DFT results

## GdAt₂Cl (C2/m)
r2SCAN+rVV10 results
E_form: -1.7 eV/atom

## La3RhCu2In3 (P-62m)
r2SCAN results
imaginary dielectric function ε_2 (interband only) at 3 eV: 11
imaginary dielectric function ε_2 (interband only) at 5 eV: 6.7

## Sc3CBi (Cmmm)
r2SCAN results
DOS(E_F): 0.50 per eV per atom

## CuCaP₂O₇ (P1̄)
r2SCAN+U results
Cu 3d PDOS per atom integrated over occupied states: 9.2
band center ε_3d − E_VBM of occupied Cu states: -3.09 eV
P 3p PDOS per atom integrated over occupied states: 1.1
band center ε_3p − E_VBM of occupied P states: -5.31 eV
O 2p PDOS per atom integrated over occupied states: 5.1
band center ε_2p − E_VBM of occupied O states: -2.93 eV

## Ga₂Pd₆B (Fm3̄m)
r2SCAN results
unscreened Drude plasma frequency ħω_p: 4.11 eV
−ε_1/ε_2 at 633 nm: 0.51
solar absorptance of an opaque sample: 38 %
VLT (10 nm film): 21 %
mean imaginary part of the interband dielectric function from 800 to 2500 nm: 30

## ZnPd (C2/m)
r2SCAN results
shortest Pd–Zn distance: 2.61 angstrom

## Sn₄CuPd₃Ba₂ (P4̄m2)
r2SCAN results
real part of the dielectric constant at a wavelength of 633 nm: -8.5
imaginary part of the dielectric function at 633 nm: 11

## C₁₀H₁₀Li₂O₈S₂ (P2₁/c)
r2SCAN+rVV10 results
bulk/shear modulus ratio: 2.92
longitudinal elastic wave velocity (v_l): 4.57 km/s
shear sound velocity: 2.22 km/s
v_m: 2.49 km/s
Debye temperature (Θ_D): 343 K
minimum phonon thermal conductivity: 1.1 W m⁻¹ K⁻¹